N2 O6 Sn1 (P2₁/c); r2SCAN+rVV10; volume 13.6 Å³/atom
Ge1 P4 Si2 (P4̄2m); r2SCAN+rVV10; volume 19.1 Å³/atom
Al2 C1 (P2₁/m); r²SCAN; volume 12.9 Å³/atom
NaNi3Al4O12 (C2/m); r²SCAN; volume 10.4 Å³/atom
Al1 Au1 (I4₁/amd); r²SCAN; volume 17.4 Å³/atom
Ge3 Mo1 P5 (P1̄); r2SCAN+rVV10; volume 18.1 Å³/atom
Zn2ZrGeN4 (Pmn21); r²SCAN; volume 12.4 Å³/atom
O4 Pb5 (P4/nmm); r2SCAN+rVV10; volume 21.2 Å³/atom